First-principles data

| Compound | Symmetry | System | Theory | Remark | Result |
|---|---|---|---|---|---|
| BaSr(O2)2 | C2/m | holes | r²SCAN with spin–orbit coupling | - | Seebeck coefficient at 300 K (doping 1e+18 per cm³) 715 μV/K; Seebeck coefficient at 300 K (doping 1e+19 per cm³) 516 μV/K; Seebeck coefficient at 300 K (doping 1e+20 per cm³) 319 μV/K; Seebeck coefficient at 300 K (doping 1e+21 per cm³) 134 μV/K |
| Ba2HfSe4 (barium hafnium selenide) | No. 139 | - | r²SCAN+rVV10 | - | nearest neighbours (Hf–Se) 2.57 Å; nearest neighbours (Ba–Se) 3.18 Å |
| Li3RhH4 | Cmcm | holes | r²SCAN with spin–orbit coupling | The undoped crystal's own electrons and holes change the coefficient by 10 μV/K or more up to 10¹⁹ per cm³ at 600 K and up to 10²⁰ at 900 K, and the second set's often at heavier doping and lower temperature too. Those values, of which some even have their sign reversed, hang on the gap, and on giving electrons and holes the same relaxation time. r2SCAN usually makes a gap too narrow. HSE06 gives these bands a gap of 1.00 eV | Seebeck coefficient at 900 K (doping 1e+18 per cm³) -25 μV/K; Seebeck coefficient at 900 K (doping 1e+19 per cm³) 122 μV/K; Seebeck coefficient at 900 K (doping 1e+20 per cm³) 332 μV/K; Seebeck coefficient at 900 K (doping 1e+21 per cm³) 145 μV/K |
| LiNbO3-type zinc metastannate | No. 161 | - | r²SCAN | signs depend on the cell's orientation | second-harmonic coefficient (d31) 1.56 pm/V; second-harmonic coefficient (d33) -0.78 pm/V; second-harmonic coefficient (d22) 0.70 pm/V |